Simulation summary

isolated H2 molecule on an unsupported 1H-MoS2 monolayer containing a vacancy of one Mo together with all six of its S neighbours, at the transition state for permeation
functional: r²SCAN+rVV10
remark: the gas bonds to the opening on its way, and may stay there; the molecule splits and forms again on the way; the molecule can also react with the sheet
out-of-plane distance of the mass center from the middle plane of the sheet: 1.96 Å
lateral distance of the center of mass from the defect center: 1.49 Å
acute angle between the molecule's axis and the sheet's normal: 49 °
net molecular charge (Bader): -0.02 e
closest H(molecule)···Mo(sheet) contact: 2.52 Å
intramolecular H-H bond length: 0.759 Å

one N2 molecule on free-standing pristine graphene, chemisorbed
functional: r²SCAN+rVV10
remark: bonds of the sheet break open; one such state, which may not be the lowest
out-of-plane distance of the mass center from the middle plane of the sheet: 1.12 Å
acute angle between the molecule's axis and the sheet's normal: 90 °
net molecular charge (Bader): -1.65 e
closest N(molecule)···C(sheet) contact: 1.41 Å
intramolecular N-N bond length: 1.545 Å
largest sheet-atom displacement: 1.05 Å